First-principles data

compound & space group & case & method & remark & result \\
\hline
Mn3Pt3Ni2 & P4mm & - & PBEsol & not the ground state & density of states within about 0.2 eV of the Fermi level 1.094 states/eV per atom; spin polarisation near the Fermi level 2.96 %; largest spin moment on one atom 3.221 μB \\
HfNbCrN3 & P3m1 & +2% uniaxial strain along [0001] & PBE & - & density of states within about 0.2 eV of the Fermi level 0.331 states/eV per atom; spin polarisation near the Fermi level -5.98 %; largest spin moment on one atom 2.363 μB \\
MgCu2-type BaPd2 & - & - & PBE & doubtful & density of states within about 0.2 eV of the Fermi level 0.245 states/eV per atom \\
TiTaGeSi3 & C2 & - & PBE & - & density of states within about 0.2 eV of the Fermi level 0.271 states/eV per atom \\
Mn2Cu3 & I4/mmm & uniaxially strained by +1% along [100] & PBEsol & - & density of states within about 0.2 eV of the Fermi level 0.630 states/eV per atom; spin polarisation near the Fermi level -42.39 %; largest spin moment on one atom 3.450 μB; energy relative to the unstrained cell -0.005 meV/atom; uniaxial stress, positive in tension -0.032 GPa \\
ZrTi2Cr2N5 & R3m & - & r²SCAN & doubtful & density of states within about 0.2 eV of the Fermi level 0.315 states/eV per atom; spin polarisation near the Fermi level -27.64 %; largest spin moment on one atom 2.601 μB \\
GaBNP & P3m1 & at 0.5 GPa & LDA & - & density of states within about 0.2 eV of the Fermi level 0.147 states/eV per atom \\
MoAlGe & P3212 & +1.2% (0001) biaxial strain & LDA & - & density of states within about 0.2 eV of the Fermi level 0.581 states/eV per atom \\
Heusler LiNi2Sn & - & -1% (110) biaxial strain & PBE & - & density of states within about 0.2 eV of the Fermi level 0.620 states/eV per atom; mean Fermi velocity 5.292 10⁵ m/s; energy relative to the unstrained cell 1.710 meV/atom; mean in-plane stress, positive in tension -2.011 GPa \\
NbTa2CN2 & P-6m2 & in the unit cell of NbW2CN2 & LDA & - & density of states within about 0.2 eV of the Fermi level 0.360 states/eV per atom \\
TiSSe & - & sheet & PBEsol & - & density of states within about 0.2 eV of the Fermi level 0.269 states/eV per atom; mean in-plane Young's modulus of the sheet 65.23 N/m \\
Cd3PAs & Cmme & - & PBEsol & - & density of states within about 0.2 eV of the Fermi level 0.186 states/eV per atom \\